C at the coincidence interface of Mo(110) with TiN(001), one solute atom per 0.84 nm², matched at 12:10 surface cells, rotated by 26.2°, TiN strained by -1.9% and -4.1% by RPBE (remark: not checked against measurements; an idealized interface, with no sites tried inside the TiN) → lowest segregation energy, referenced to an interstitial site in bulk Mo (negative values favour segregation) -2.40 eV
the gas-phase dissociation MoO2Me → MoO2 + CH3 by PBE0-D3(BJ)//ωB97X-D3(BJ) (remark: not checked against measurements) → dissociation energy at 0 K 2.97 eV
gaseous VBr3, name: vanadium tribromide by ωB97M-V//ωB97X-D3(BJ) (remark: the singlet is spin-contaminated, so the true gap is probably about twice this) → singlet–triplet electronic energy gap (ES − ET) 0.41 eV
hydroxylated rutile SnO2(110), with 4.7 terminal OH and 4.7 bridging OH per nm², inhibitor layer of butanethiol (bound by BuSH + OH* → C4H9S* + H2O), supercell area 1.29 nm², surface density 0.8 molecules per nm² by r²SCAN+rVV10 (remark: this layer may not form) → highest occupied Kohn-Sham eigenvalue of the slab, measured from the vacuum level -6.14 eV, slab CBM vs. vacuum -5.03 eV
Mg/Ta co-substituted wurtzite AlN with cation-site fractions of 25% Mg and 12.5% Ta, (0001)-oriented film at 0% biaxial strain, single Al₃₀Mg₁₂Ta₆N₄₈ special quasirandom structure, monodomain by LDA (remark: not checked against measurements) → elastic constant C11 301 GPa, elastic constant C12 135 GPa, elastic constant C13 118 GPa, elastic constant C33 216 GPa, elastic constant C44 90 GPa
Σ = 17 [001] symmetrical tilt boundary on the (530) plane of b.c.c. W by PBEsol (remark: not checked against measurements) → work of separation into two free surfaces 5.27 J m⁻²
Ti_Ga with added H near the a-Al₂O₃/a-InGaZnO₄ interface, z = 2.2 Å into amorphous InGaZnO₄, with z = 0 at interface 1 by HISS (remark: one site in one model; not checked against measurements) → energy gain on capture of a free H atom (positive if bound), Fermi level at the a-InGaZnO₄ valence band maximum 6.12 eV, detachment energy of hydrogen as a free atom when the Fermi level lies at midgap of amorphous InGaZnO₄ 4.34 eV, binding energy of H relative to a free H atom (positive if bound), Fermi level at the CBM of amorphous InGaZnO₄ 2.57 eV
3C-SiC in No. 216, vanadium-on-Si substitution, charge state +1, free-carrier scattering neglected, defect concentration 1 × 10²⁰ cm⁻³ by r²SCAN + T-matrix and Boltzmann transport (remark: this method missed its lab check on dopants that give free carriers; the defect's scattering is probably a little low; may not be converged in the phonon mesh) → lattice thermal conductivity κL at 300 K including only the force-constant perturbation of the defect 373 W/(m K)
otherwise Cl-covered Si(001)-2×1 with rebonded SB steps, reaction CH3* + H* → CH4(g) (recombinative desorption) at two neighbouring rebonded atoms at a step's foot (Si-CH3 and Si-H), 4.73 nm² cell by RPBE//r²SCAN+rVV10 (remark: r2SCAN+rVV10 missed its lab check on barriers; a state with two lone dangling bonds may have a lower, spin-polarized form) → barrier height 2.82 eV, activation energy of the reverse reaction starting from the adsorbed products 0.88 eV
gaseous Ru(CO)(PMe3), name: carbonyl(trimethylphosphine)ruthenium by r²SCAN-D4//ωB97X-D3(BJ) (remark: a ground state's spin is unsure) → electronic energy of the triplet state with respect to the singlet state 0.24 eV
PdLi₂H₂ in No. 139, relaxed using the r2SCAN functional by r²SCAN + Boltzmann transport with a constant mean free path (remark: this method missed its lab check; so anisotropic that a polycrystal's value can lie far from the mean) → ordinary Hall coefficient for B ∥ a and ωcτ ≪ 1 at 295 K (RH < 0 for electrons) -5.62 ×10⁻¹⁰ m³/C, normal Hall coefficient at 295 K in a weak magnetic field parallel to c (negative for n-type conduction) -7.10 ×10⁻¹⁰ m³/C, orientation-averaged normal Hall coefficient at 295 K (low field, negative for n-type conduction) -6.11 ×10⁻¹⁰ m³/C
hydroxylated monoclinic ZrO₂(-111) surface (4.5 bridging OH/nm²), C atom (in C9H17N2Zr; bonded to 3 H and N; one of 4 alike) of the adsorbed product of the step O-H* + ZrCp(NMe2)3 → O-Zr(C5H5)(NMe2)2* + HNMe2, coverage 0.75 × 10¹⁴ cm⁻² by r²SCAN ΔSCF on r²SCAN+rVV10 geometries (remark: not checked against measurements; the product may have lower forms) → C 1s BE shift vs. C bonded to 3 H and N in ZrCp(NMe2)3(g) -0.87 eV, initial-state part of the C 1s shift (relative to C bonded to 3 H and N in gaseous ZrCp(NMe2)3) 0.29 eV, final-state (screening) part of the C 1s shift (relative to C bonded to 3 H and N in gaseous ZrCp(NMe2)3) -1.16 eV
extra Mo atom at an in-layer interstitial site of free-standing ML 2H-MoS₂ at 2% compressive biaxial strain by HSE06 → lowest-energy charge state for a mid-gap Fermi level 0.00 e, upper end of the range of stable charges 1 e, lowest accessible stable charge state q -1 e
In on Ti's site in amorphous Ti42C17N41, mean over sites by RPBE on r²SCAN geometries (remark: not checked against measurements; a learned potential made the glass) → substitutional defect formation energy (bulk In and bulk Ti reservoirs) 4.98 eV
single Y atom on defective monolayer h-BN (free-standing, single N vacancy) by r²SCAN+rVV10 (remark: this method missed its lab check; a lower path may be missing) → saddle-point energy for permeation relative to the free atom 0.99 eV, saddle-point energy for Y permeation through the sheet, relative to bulk Y 5.33 eV, relative energy of the pass-through transition state (zero: adatom on pristine sheet) 1.61 eV
interstitial H near the interface of Hf₀.₅Zr₀.₅O₂/SiO₂ on Si(001), 1.4 Å into the amorphous Hf0.5Zr0.5O2 from interface 3, the second interface of SiO2 with Hf0.5Zr0.5O2, bonded to 1 O at charge +1, bonded to 1 Hf + 1 Zr at charge -1 by HISS (remark: one site in one model; not converged with the cell's size; the same calculation in HSE06 missed its lab check) → (+1/-1) charge transition level above the Si VBM 0.60 eV
a free-standing (011) film of 8 cation layers cut from polar orthorhombic (Pca21) Hf0.5Zr0.5O2, polar axis c, Hf and Zr in alternate planes, with 1 × (O²⁻ added on the positive face and O²⁻ taken off on the negative face) per 37 Å² cell by one-shot HSE06 on r²SCAN+rVV10 orbitals and geometries (remark: not checked against measurements; it may have no barrier to the lower form; only metastable; the k-mesh can miss a band edge) → electron affinity E_vac − EC (bulk EC, surface with positive bound polarization charge) 2.18 eV, electron affinity χ of the negatively poled surface, referenced to the bulk conduction band minimum 0.72 eV
clean, dimerized Si₀.₅Ge₀.₅(100) with p(2x2) dimer buckling, Cl atom (in Cl2HSi; bonded to Si; one of 2 alike) of reacted SiHCl3 (split into Cl2HSi (on Ge) and Cl (on Si)), coverage 0.82 × 10¹⁴ cm⁻² by HSE06 ΔSCF on r²SCAN+rVV10 geometries (remark: its lab check passed, but had no case like this; one random arrangement of the alloy; other products may be lower) → Cl 2p3/2 binding energy (referenced to the vacuum level of the adsorbate-free surface, calibrated to one measured line) 204.68 eV
clean Cu(111), reaction C2H3O2* + H2 → AcOH + H* at a full inhibitor layer of acetic acid (bound by AcOH → C2H3O2* + ½ H2; 6.7 per nm²), in-plane cell area 1.48 nm² by optB88-vdW//r²SCAN+rVV10 (remark: r2SCAN+rVV10 missed its lab check on layers' densities and losses; other bonds change too) → reaction energy with the products still adsorbed, referenced to the separated reactants 0.20 eV, overall reaction energy, separated reactants to separated products 0.94 eV, energy required to desorb the gaseous product 0.74 eV
Ni solute at the Σ9(114)[1-10] STGB in bcc Mo, solute at the Mo site with the most free volume, 1 atom per 0.84 nm² by r2SCAN (remark: this method missed its lab check) → segregation energy relative to a substitutional site in bulk Mo (negative = favorable segregation) -0.14 eV
reaction SiH3N(CH3)2* → N(CH3)2* + SiH3* on Si/Ti-terminated C54-TiSi2(131) (axes a < b < c) by r²SCAN+rVV10//rev-vdW-DF2 (remark: not checked against measurements) → reaction energy E_rxn, non-interacting separate adsorbates -0.56 eV
RhMoP in No. 62, crystal structure from r2SCAN, cell edges b, a, c in order of increasing length by LAK → mean Fermi velocity vF 3.03 ×10⁵ m/s
amorphous SiO2 with 4.1 OH per nm², reaction O-[C3H9Si]* + RuCp2 → O-Ru(C5H5)* + [C3H9Si]C5H5 (RuCp2 = bis(cyclopentadienyl)ruthenium) at a full inhibitor layer of (dimethylamino)trimethylsilane (bound by SiMe3(NMe2) + H* → SiC3H9* + C2H7N; 2.8 per nm²), less one molecule per cell,, 1.45 nm² cell by rev-vdW-DF2//r²SCAN+rVV10 (remark: not checked against measurements; a higher saddle may lie on the way; an unconfirmed saddle; one patch of a glass that a learned potential made; the slab has a lower form) → apparent activation energy relative to the separated reactants 3.31 eV, Ea from the adsorbed state 3.95 eV
4H-SiC (P63mc) with As on 2.08% of the Si sites (1.0×10²¹ cm⁻³), periodic array of neutral dopants, site beside 4 C (quasi-cubic), at the undoped r2SCAN lattice, site symmetry 3m, no spin-orbit coupling by r2SCAN (remark: not checked against measurements; another form is close in energy, and other methods may prefer it) → Fermi level position above the conduction band edge of the undoped host in the rigid-band approximation (RBA) at the same electron count 0.331 eV, DOS(EF) of the pristine host under equivalent rigid-band electron doping 6.6e+21 per eV per cm³
amorphous Al₂O₃ with 7.2 OH groups/nm², Si atom (in SiH2; bonded to 2 H, and to O and Al of the surface) of reacted SiH2 (turned into H3OSi (with OH from the slab, on Al)), coverage 0.90 × 10¹⁴ cm⁻² by PBEsol ΔSCF on r²SCAN+rVV10 geometries (remark: its lab check passed, but had no case like this; one small patch, and a learned potential made the glass; the surface is metastable, as it has a lower form; other products may be lower) → Si 2p3/2 binding energy (referenced to the vacuum level of the adsorbate-free surface, calibrated to one measured line) 105.42 eV
reaction Ti(CH3CH(CH3)O)4(g) + 3 Al(CH3)3(g) → Al3Ti(s) + 4 CH3C(CH3)O(g) + 3 CH3CCH(g) + 19/2 H2(g) by r²SCAN+rVV10//rev-vdW-DF2 (remark: this method missed its lab check, putting depositions too far uphill) → reaction energy (electronic) 15.48 eV, Gibbs free energy change at 200 °C for gaseous reactants and products each at 1 bar 6.15 eV, Gibbs free energy change at 300 °C for gaseous reactants and products each at 1 bar 4.60 eV, Gibbs free energy change at 400 °C for gaseous reactants and products each at 1 bar 3.05 eV
gas-phase fragmentation reaction [MoCl(OH)]⁺ → [OH]⁺ + MoCl by ωB97M-V//ωB97X-D3(BJ) (remark: not checked against measurements) → E_diss at 0 K 9.11 eV
β-Si₃N₄ in No. 176, Hg-on-Si substitution, charge -2, atom: Si with 4 N at 1.63 to 1.75 Å, 3.2 Å from the defect by r2SCAN → ground-state Bader charge of Si 3.09 e, Δq_Bader(Si) relative to the pristine bulk 0.01 e
the reactant complex of the gas-phase reaction Al(CH3)3 + HOSiH2OSiH2OH → Al(OSiH2OSiH2OH)(CH3)2 + CH4, singlet; second reactant: a molecular model of a pair of neighbouring silanols; surface modeled: silica by ωB97M-V//ωB97X-D3(BJ) (remark: not checked against measurements) → relative enthalpy ΔH at 298 K (isolated reactants taken as zero) -78.9 kJ/mol
gaseous VS⁻, anion of: vanadium monosulfide by ωB97M-V//ωB97X-D3(BJ) (remark: a ground state's spin is unsure; spin-contaminated) → ground state multiplicity M 3
vapor-phase oxidative addition (OA) step CoCl₂ + NH₃ → CoH(NH₂)Cl₂ by PW6B95-D3(BJ)//ωB97X-D3(BJ) (remark: the same calculation in ωB97M-V missed its lab check on transition metals' reaction enthalpies; a species has a lower, rearranged form; a species is a high-lying doublet, not what would really form) → enthalpy of reaction at 298 K 227.3 kJ/mol
CH3I adsorbed on N/Ti-terminated TiN(100) by rev-vdW-DF2 (remark: this method missed its lab check) → adsorption energy (negative values indicate binding) -0.53 eV, ΔEf (vs. CH₄(g), HI(g), H₂(g)) 0.13 eV